Simulation summary

In4GaAl2As7 (No. 1), neutral aluminum antisite on the arsenic site (site 7 of 7), 28 atoms per supercell, pure elements as reference
functional: SevenNet-l3i5 (machine-learned potential)
formation energy: 2.21 eV

Si6CGe5 (No. 21), aluminum atom occupying a silicon lattice site (next to 1 C), substitution level 1/12
functional: optB88-vdW
remark: doubtful: it includes the strain energy of another functional's geometry
substitution energy: -0.31 eV

Sc5Pd4Al, (101) film, about 10 Å thick ({510} on the underlying cubic axes), with Rh for the outermost Pd
functional: r2SCAN
work function: 3.64 eV

Y4Rh2Au (No. 166)
functional: HSE06
remark: doubtful: it includes the strain energy of another functional's geometry
formation energy: -0.84 eV/atom

CaFe2Al3 (Cmcm)
functional: HSE06
density of states within about 0.4 eV of the Fermi level: 0.321 states/eV per atom
spin polarisation near the Fermi level: -3.64 %
largest spin moment on one atom: 2.528 μB

CoAu5Sn2 (No. 6)
functional: PET-OMat-S (machine-learned potential)
volume: 19.5 Å³/atom

SrPt2Si (No. 180), (11-20)-oriented surface, slab thickness = 4.1 Å
functional: MS0
work function: 3.06 eV

VNbO4 (No. 15), (110)-oriented surface, slab thickness = 8.8 Å
functional: HSE06
electron affinity: 3.77 eV

Ba2V3O9 (P21)
functional: PBEsol+DMFT
largest lasting moment of a d shell in the paramagnet: 0.992 μB
largest instantaneous moment of a d shell: 1.578 μB

Hf2FeCoNi5 (No. 2)
functional: r2SCAN
volume: 12.7 Å³/atom

Hf6CN2 (No. 162)
functional: vdW-DF3-opt2
remark: doubtful: it includes the strain energy of another functional's geometry
formation energy: -1.16 eV/atom

UMn4P2 (No. 136)
functional: r2SCAN
theoretical band gap: 0.00 eV

Mn2Cr3AlSe8 (No. 166)
functional: r2SCAN
largest spin moment on one atom: 4.378 μB

double perovskite MgLa2RhO6, (010)-oriented surface, slab thickness = 8.4 Å
functional: r2SCAN
ionization energy: 5.15 eV

Nb2Rh (No. 140)
functional: PBEsol
lowest optical phonon at the zone centre (negative if imaginary): 120.6 cm⁻¹

ordered Si0.5Ge0.5 (No. 146), neutral vacancy on the germanium sublattice (next to 2 Ge and 2 Si), periodic cell with 32 atoms
functional: r2SCAN+rVV10
theoretical gap between filled and empty levels: 0.000 eV

LaSc2Ga4 (No. 71)
functional: PBEsol
bulk modulus: 77 GPa

TiNi3Si4 (No. 6), neutral vacancy on the silicon sublattice (site 2 of 4), 32 atoms per supercell, pure elements as reference
functional: PBEsol
formation energy: 1.01 eV

VPd3, (111)-oriented film, thickness of about 11 Å, with substitution of the outermost Pd by Pt
functional: HSE06
net magnetic moment: 0.47 μB/atom

AgCu3 (P4/mmm), (110) surface, 7.6 Å film
functional: PBEsol
remark: doubtful
density of states within about 0.2 eV of the Fermi level: 0.273 states/eV per atom

TaNb2Mo5 (No. 139), (100)-oriented surface, slab thickness = 6.7 Å
functional: HSE12s
density of states within about 0.2 eV of the Fermi level: 0.950 states/eV per atom

orthorhombic beryllium silicon nitride (No. 33), palladium atom occupying a beryllium lattice site, substitution level 1/8
functional: r2SCAN+D3(BJ)-ATM
net spin moment of the cell: 2 μB
largest spin moment on one atom: 0.972 μB

ScZr4 (No. 12), neutral native zirconium interstitial, 30-atom host supercell, Sc-rich regime
functional: MACE-MPA-0 (machine-learned potential)
formation energy: 2.62 eV

Fe2NiAl3 (No. 123), zinc atom occupying an aluminum lattice site (next to 6 Al, 4 Fe and 4 Ni), substitution level 1/12
functional: r2SCAN
density of states within about 0.4 eV of the Fermi level: 0.669 states/eV per atom
spin polarisation near the Fermi level: -48.38 %
net spin moment of the cell: 5.085 μB
largest spin moment on one atom: 1.129 μB

MoVTe4 (No. 8), 2D form, N = 3 layers
functional: rVV10
cleavage energy: 0.57 J/m2

Ta3V3Rh2 (No. 155), neutral vacancy on the tantalum sublattice, 32 atoms per supercell, pure elements as reference
functional: PBEsol
formation energy: 3.70 eV

SiTe (Cmc21)
functional: SCAN+rVV10
volume: 28.6 Å³/atom

LaH2Cl, neutral vacancy on the lanthanum sublattice in a sheet, periodic cell with 72 atoms
functional: vdW-DF2
remark: doubtful: the cell's symmetry or starting geometry may have kept it from a lower structure
work function: 5.46 eV

Sr2IrGaO6 (No. 12), neutral vacancy on the strontium sublattice, 30 atoms per supercell, pure elements as reference
functional: r2SCAN
remark: doubtful: two programs disagree under PBEsol
formation energy: 7.28 eV

ordered HfS1.5Se0.5, neutral vacancy on the hafnium sublattice (next to 3 S and 3 Se) in a sheet, periodic cell with 36 atoms
functional: HSE06
remark: doubtful
ionization energy: 6.76 eV

Ga5NPAs3 (No. 44), sulfur atom occupying a nitrogen lattice site, substitution level 1/5
functional: vdW-DF-C09
remark: doubtful: it includes the strain energy of another functional's geometry
substitution energy: -2.00 eV

Pb5Sn2S7 (No. 2), (010)-oriented surface, slab thickness = 13.0 Å
functional: SOGGA
electron affinity: 3.53 eV